With PBEsol, we obtain for tetragonal ordered CdSe₀.₅S₀.₅ (P4̄m2) (remark: doubtful) a static dielectric constant ε_0 of 11.3.
With PBEsol, we obtain for rhombohedral potassium zinc phosphide K₄ZnP₂ (R3̄m) (remark: doubtful) a static dielectric constant ε_0 of 8.5.
With PBEsol, we obtain for Cu3VSTe3 (R3m) (remark: doubtful) a static dielectric constant ε_0 of 12.0.
With PBEsol, we obtain for trigonal AlBN₂ (P3m1) a static dielectric constant ε_0 of 10.3.
Calculations on SbAs3N4O4 (P1) with PBEsol yield a static dielectric constant ε_0 of 8.1.
With PBEsol, we obtain for Li6TaNbO8 (Pm) a static dielectric constant ε_0 of 6.6.
Calculations on orthorhombic Ti₂N₂O (Cmc2₁) with PBEsol yield a static dielectric constant ε_0 of 11.8.
Calculations on triclinic Zn₁₂Si₅GeO₂₄ (P1) with PBEsol yield a static dielectric constant ε_0 of 7.6.
With PBEsol, we obtain for RbAg2AuSe2 (C2/m) a static dielectric constant ε_0 of 8.9.
Calculations on NaAg3ZrSeS3 (R3m) with PBEsol yield a static dielectric constant ε_0 of 7.4.
With PBEsol, we obtain for orthorhombic calcium palladium nitride Ca₄PdN₂ (Cmcm) (remark: doubtful) a static dielectric constant ε_0 of 27.3.
Calculations on Zn4Te3S (P-43m) with PBEsol (remark: doubtful) yield a static dielectric constant ε_0 of 11.4.
Calculations on Mg4HgPbSe4Te2 (Cm) with PBEsol yield a static dielectric constant ε_0 of 11.2.
Calculations on monoclinic Pb₂CN₂Br₂ (C2/m) with PBEsol yield a static dielectric constant ε_0 of 23.3.
Calculations on orthorhombic MgHgZn₆S₄Se₄ (Fmm2) with PBEsol (remark: doubtful) yield a static dielectric constant ε_0 of 10.5.
With PBEsol, we obtain for In3Ga2P5 (I-4m2) (remark: doubtful) a static dielectric constant ε_0 of 14.2.
With PBEsol, we obtain for ZnGeCS (P3m1) (remark: doubtful) a static dielectric constant ε_0 of 11.5.
Calculations on monoclinic magnesium zinc silver fluoride MgZn₃Ag₂F₁₀ (Cm) with PBEsol yield a static dielectric constant ε_0 of 8.1.
With PBEsol, we obtain for monoclinic indium tantalum niobium oxide In₂TaNbO₈ (P2) a static dielectric constant ε_0 of 19.0.
With r2SCAN+D4, we obtain for monoclinic calcium magnesium aluminum nitride CaMg₂Al₂N₄ (Cm) a static dielectric constant ε_0 of 14.8.
Calculations on tetragonal ordered Sn₀.₅Si₀.₅O₂ (I4₁md) with PBEsol yield a static dielectric constant ε_0 of 47.0.
Calculations on cubic CsKLiAlH₆ (F4̄3m) with PBEsol yield a static dielectric constant ε_0 of 12.9.
With PBEsol, we obtain for rhombohedral Al₇P₄As₃ (R3) a static dielectric constant ε_0 of 11.0.
Calculations on K2LiRhH6 (Fm-3m) with PBEsol yield a static dielectric constant ε_0 of 22.0.
With r2SCAN+D3(BJ), we obtain for Y6MoO12 (R-3) a static dielectric constant ε_0 of 26.0.
With PBEsol, we obtain for monoclinic InNbO₄ a static dielectric constant ε_0 of 20.4.
Calculations on monoclinic BeZn₂CdSeTe₃ (Cm) with PBEsol (remark: doubtful) yield a static dielectric constant ε_0 of 10.8.
Calculations on orthorhombic barium hafnium titanium oxide Ba₃HfTi₂O₉ (Amm2) with PBEsol yield a static dielectric constant ε_0 of 42.7.
Calculations on LiAlO2 (R3m) with PBEsol yield a static dielectric constant ε_0 of 8.4.
With PBEsol, we obtain for trigonal Al₂InSi₃C₃N₃ (P31m) a static dielectric constant ε_0 of 10.5.
Calculations on hexagonal barium tin oxide BaSn₃O₄ (P6̄2c) with PBEsol yield a static dielectric constant ε_0 of 14.9.
Calculations on orthorhombic SnSbO₂Cl (Cmcm) with PBEsol yield a static dielectric constant ε_0 of 44.4.